First-principles data

Ga2Zr3Ta in Fmm2 by GGA-PBEsol => formation energy from the elements -0.44 eV atom⁻¹
CsSbBr6 in R-3 by PET-OMat-S (machine-learned potential) => formation energy from the elements -0.95 eV atom⁻¹